When the molybdenum gallium carbide Mo3GaC2 (space group P63/mmc) is calculated with PET-OMat-S (machine-learned potential), the B_0 is 200 GPa.
When the sodium silver gold selenide Na2AgAuSe2 (space group P-6m2) is calculated with PET-OMat-S (machine-learned potential), the B_0 is 34 GPa.
We ran DFT-LDA on C16H22Br6F2N2Si (space group P-1) and found that its B_0 is 14 GPa.
When the manganese zirconium fluoride MnZrF6 (space group R-3) is calculated with DFT (PBEsol), the B_0 is 13 GPa.
When B2PSb (space group P3m1) is calculated with PET-MAD-S 1.6 (machine-learned potential), the B_0 is 136 GPa.
We ran PET-OMat-S (machine-learned potential) on Fe3Co4Ga intermetallic (space group P4/mmm) and found that its B_0 is 183 GPa.
We ran EAM (force field) on TiAg intermetallic (space group P4/mmm) and found that its B_0 is 113 GPa.
We ran DFT (PBEsol) on BAl4As4Sb (space group I-4m2) and found that its B_0 is 74 GPa.
When Al3Mo2Cu intermetallic (space group P4/mmm) is calculated with HSE06 hybrid DFT, the B_0 is 141 GPa.
We ran HSE06 hybrid DFT on Li2HgSiS2Se2 (space group Fmm2) and found that its B_0 is 40 GPa.
When Ba4Pd4Li3AuZn4 (space group R3m) is calculated with r2SCAN meta-GGA, the B_0 is 43 GPa.
When the tin sulfide SnS (space group P-6m2) is calculated with vdW-DF-cx, the B_0 is 52 GPa. Experiment gives SnS (alpha) a bulk modulus of 36.6 GPa.
When Sr2Pd4ZnGe3 (space group P-4m2) is calculated with SevenNet-0 (machine-learned potential), the B_0 is 83 GPa.
When Ba2Zn7Al intermetallic (space group P-4m2) is calculated with PET-OMat-S (machine-learned potential), the B_0 is 39 GPa.
We ran DFT (PBEsol) on Fe2Ir2Co2GaSi (space group P-4m2) and found that its B_0 is 236 GPa.
We ran rVV10 on MoPtSe2Te2 (space group P-3m1) and found that its B_0 is 41 GPa.
When Nb5In3 intermetallic (space group Cmmm) is calculated with r2SCAN meta-GGA, the B_0 is 147 GPa.
We ran DFT (PBEsol) on the magnesium zinc selenide MgZn3Se4 (space group P-43m) and found that its B_0 is 61 GPa.
When Ta5Pt intermetallic (space group C2/m) is calculated with PET-OMAD-S (machine-learned potential), the B_0 is 206 GPa.
When MnCo2Ni9 intermetallic (space group P4/mmm) (at a pressure of 4 GPa) is calculated with DFT (PBEsol), the B_0 is 240 GPa.
We ran DFT (PBEsol) on the magnesium mercury zinc telluride MgHg2ZnTe4 (space group Pmm2) and found that its B_0 is 42 GPa.
We ran DFT (PBEsol) on the lithium zirconium rhodium germanide LiZrRhGe (space group F-43m) and found that its B_0 is 148 GPa.
When the barium vanadium oxide BaVO3 (space group Cmmm) is calculated with DFT (PBEsol), the B_0 is 193 GPa.
When Sc2PtGa intermetallic (space group P4/mmm) is calculated with r2SCAN meta-GGA (remark: doubtful: differences from other cells or methods may come from unequal k-meshes, smearings or other settings), the B_0 is 110 GPa.